Calculated properties

At the r2SCAN level, an O atom (bonded to 1 In, 1 Ga and 1 Zn; 3.01 Å from the defect) at interstitial H (charge -1; as H on metal; nearest metals Ga at 1.7 Å, Zn at 1.7 Å, Ga at 3.0 Å, In at 3.3 Å and Ga at 3.4 Å) in amorphous InGaZnO4 (remark: such values missed their lab check; a learned potential made the glass; the structure isn't a minimum in HSE06; usually not the lowest form at this charge) shows a quadrupole coupling C_Q of ¹⁷O of 5.00 MHz and a field-gradient asymmetry η of 0.28.